Calculated properties

When Sr₅Si₃ on an InGaAs₂ (110) substrate is calculated with r²SCAN, the interfacial energy is -0.71 J m⁻².
We ran r²SCAN on NiSi₀.₅Ge₀.₅(010) contact on Si₀.₅Ge₀.₅(001) with As at the Ge or Si site of the interface (0.81×10¹⁴ per cm²) (remark: a nearly equal site gives another shift; an idealized interface; this method failed its lab check) and found that its Δφ_Bn, doped minus clean interface is -0.08 eV.
When the interface of ZnₓCd₁₋ₓSe (x = 0.625) with CdS on InP(001) is calculated with HSE06+SOC, the E_c(CdS) - E_c(Zn₀.₆₂₅Cd₀.₃₇₅Se) is -0.298 eV, the E_v(Zn₀.₆₂₅Cd₀.₃₇₅Se) - E_v(CdS) is 0.594 eV, the theoretical energy gap of Zn₀.₆₂₅Cd₀.₃₇₅Se is 1.795 eV and the theoretical energy gap of CdS is 2.092 eV.
We ran r2SCAN+rVV10 on NbSb₂ (20-1) [C2/m]/MoSe₂ (0001) [P6₃/mmc] (remark: this method failed a lab check: work of separation) and found that its separation work is 0.37 J m⁻².
We ran r2SCAN+rVV10 on P42/mnm MgF2(101) on P42/mnm MnO2(100) and found that its separation work is 2.08 J m⁻², its minimum distance across the interface d_min is 2.00 angstrom and its interface dipole potential step ΔV is -1.01 eV.
When Al on an InP (110) substrate is calculated with r²SCAN, the interfacial energy is 0.41 J m⁻².
When P42/mnm MgF2(100) on Fm-3m Cu(110) is calculated with r2SCAN+rVV10 (remark: this method missed its lab check), the film ε_∞,zz (z along the surface normal) is 1.96.
When ScAl₃ (100) [Pm-3m]/BaNb₄O₆ (001) [P4/mmm] is calculated with r2SCAN+rVV10, the separation work is 2.04 J m⁻², the minimum distance across the interface d_min is 1.87 angstrom and the contact potential difference is 1.35 eV.
We ran r2SCAN+rVV10 on an InN (10-10) [P6₃mc]/AlN (10-10) [P6₃mc] junction (remark: this method missed its lab check) and found that its E_v(InN) - E_v(AlN) is 1.02 eV and its E_c(InN) - E_c(AlN) is -3.83 eV. Experiment gives the interface of InN with AlN a valence band offset of 1.32 eV (in size, listed as AlN/InN, c-sapphire substrate) and a conduction band offset of 4 eV (in size, (0001) face, InN on AlN(0001), photoemission).
We ran r²SCAN on In in Ag at 750 K and found that its segregation free energy at grain boundaries (ΔF_seg) is -0.105 eV, its grain boundary segregation energy for the lowest-energy site is -0.209 eV and its misfit volume ΔV is 4.153 Å3.
We ran r2SCAN with hybrid band edges on Ti₀.₈La₀.₂O₁.₁₆N₀.₅ on 4H-SiC (remark: a learned potential made the glass; this method failed a lab check: barrier for electrons) and found that its electron injection barrier is -0.564 eV.
When Sb in place of As at the interface of Al(001) on GaAs(001), ending in As (1.56×10¹⁴ per cm²) is calculated with r²SCAN (remark: an idealized interface; this method failed its lab check on Si and Ge), the electron SBH is 0.47 eV and the Φ_Bp is 0.49 eV.
When Ti2N on ZnO(10-10) is calculated with r2SCAN with HSE06 band edges (remark: this method failed its lab check), the electron Schottky barrier is -0.13 eV and the hole Schottky barrier is 2.63 eV.
When a MoO₂ (10-1) [P2₁/c] contact on AgAlTe₂ (101) [I-42d] is calculated with r2SCAN+rVV10 with HSE06 band edges (remark: this method failed a lab check: a barrier's change between two metals on one substrate), the electron Schottky barrier is 1.63 eV and the hole Schottky barrier is 0.33 eV.
We ran r2SCAN+rVV10 on NiAs (10-11) [P6₃/mmc]/In₂Ge₂O₇ (111) [C2/m] and found that its minimum distance across the interface d_min is 1.91 angstrom and its interface dipole potential step ΔV is -0.28 eV.
When Sb in place of Ge or Si at the interface of Ge on Si0.25Ge0.75(001) (1.59×10¹⁴ per cm²) is calculated with r²SCAN (remark: the alloy is an ordered stand-in), the energy change on moving the impurity from the main interface site to the Ge site in the bulk of Si₀.₂₅Ge₀.₇₅ is -0.01 eV, the energy change on moving the impurity from the main interface site to the Si site in the bulk of Si₀.₂₅Ge₀.₇₅ is 0.02 eV, the ΔE (replacing Si in Si₀.₂₅Ge₀.₇₅ atomic layer 6, with respect to the main interface site) is 0.02 eV, the energy relative to the main interface site (Ge site, third atomic layer of Si₀.₂₅Ge₀.₇₅) is 0.00 eV, the energy at the Ge site in the second atomic layer of Si₀.₂₅Ge₀.₇₅ relative to the main interface site is 0.01 eV and the impurity energy on the Ge sublattice in the first atomic plane of Si₀.₂₅Ge₀.₇₅, referenced to the principal interfacial site is 0.03 eV.
We ran r²SCAN on the Mg-on-Al or Mg-on-Ga substitutional defect at the interface of AlN on (0001) GaN (2.85×10¹⁴ per cm²) and found that its segregation energy from bulk GaN is -0.07 eV, its segregation energy from bulk AlN is -0.24 eV and its partitioning energy (bulk AlN minus bulk GaN) is 0.17 eV.
When a film of K (110) on CoSi₂ (111) is calculated with r2SCAN+rVV10, the ideal work of separation (W_sep) is 1.30 J m⁻², the W_adh (upper limit 2 × metal surface energy) is 0.26 J m⁻², the contact angle is 0 ° and the interface spacing is 2.50 angstrom.
When Immm Ti3B4(001) on Fm-3m Na2S(110) is calculated with r2SCAN+rVV10 with HSE06 band edges (remark: this method failed a lab check: a barrier's change between two metals on one substrate), the electron Schottky barrier is 0.44 eV and the hole Schottky barrier is 3.14 eV.
We ran r2SCAN+rVV10 on P63/mmc MoSe2(0001) on Pnnm RuP2(010) and found that its separation work is 0.42 J m⁻², its minimum distance across the interface d_min is 3.17 angstrom and its interface dipole potential step ΔV is -0.22 eV.
When a Sr (0001) [P6₃/mmc] contact on Ba₅Nb₄O₁₅ (0001) [P-3m1] is calculated with r2SCAN+rVV10 with HSE06 band edges (remark: this method failed a lab check: a barrier's change between two metals on one substrate), the electron Schottky barrier is 0.49 eV and the hole Schottky barrier is 3.61 eV.
When a BaTiO₃ (11-20) [R3m]/Gd₂Ti₂O₇ (110) [Fd-3m] junction is calculated with r2SCAN+rVV10 with HSE06 band edges (remark: 4f levels left out), the E_v(BaTiO₃) - E_v(Gd₂Ti₂O₇) is 0.31 eV and the E_c(BaTiO₃) - E_c(Gd₂Ti₂O₇) is -0.52 eV.
We ran r2SCAN+rVV10 with HSE06 band edges on an Au (110) [Fm-3m] contact on LaScO₃ (001) [Pnma] (remark: this method failed a lab check: a barrier's change between two metals on one substrate) and found that its electron Schottky barrier is 3.44 eV and its hole Schottky barrier is 2.40 eV.
When a CaCN₂ (01-12) [R-3m]/CaHBr (001) [P4/nmm] junction is calculated with r2SCAN+rVV10 with HSE06 band edges, the E_v(CaCN₂) - E_v(CaHBr) is 2.02 eV and the E_c(CaCN₂) - E_c(CaHBr) is 1.72 eV.